Simulation summary

r2SCAN+rVV10 gives the reaction O-H* + O-B(NMe2)2* → (O)2B(NMe2)* + HNMe2 (later ligand exchange; following O-H* + B(NMe2)3 → O-B(NMe2)2* + HNMe2; the grafted B is bonded to one O of the surface) on OH-covered a-SiO2 with 4.1 OH sites per nm² (1.45 nm² supercell) (remark: one patch of a glass that a learned potential made) a highest occupied level of the slab (after the step, with any gaseous product gone, relative to vacuum) of -5.97 eV, a lowest unoccupied level of the slab (after the step, with any gaseous product gone, relative to vacuum) of -1.84 eV and a change in the cell's outward dipole (after the step, with any gaseous product gone, from the surface before the step) of -0.19 e Å.
r2SCAN+rVV10 gives the etch step (*Si)SiF3 → *SiF + SiF2(g) (SiF2 leaving; once the site has reacted with 2 HF) on Si(110), with one H on each top Si atom (1.25 nm² cell) (remark: its k-points omit Γ, so the gap may be too wide; may include the relief of strain in an etched pit) a highest occupied level of the slab (after the step, with any gaseous product gone, relative to vacuum) of -5.40 eV and a lowest unoccupied level of the slab (after the step, with any gaseous product gone, relative to vacuum) of -3.31 eV.
r2SCAN+rVV10 predicts that the etch step (*N)SiF3 + HF(g) + NH3(g) → *NH + NH3(g) + SiF4(g) (HF breaking the last Si-N back bond, with NH3 as the proton's relay; once the site has reacted with 2 HF) on a-Si3N4 with 4.3 NH2/nm² and 4.3 NH/nm² (at the silicon atom originally bound to fluorine at 1.58, 1.58 and 1.58 Å and to nitrogen at 1.67 Å, with the 1.67 Å bond being cleaved, 1.16 nm² slab model) (remark: one patch of a glass that a learned potential made; one site of one small amorphous model; the surface is metastable, as it has a lower form) has a highest occupied level of the slab (before the step, relative to vacuum) of -5.13 eV and a lowest unoccupied level of the slab (before the step, relative to vacuum) of -1.17 eV.